Calculated properties

crystal, space group, system, theory, two-signed Seebeck coefficient at 300 K [μV/K]
AgPaSe3, Cmcm, "temperature: 300, doping: 20", r2SCAN, -72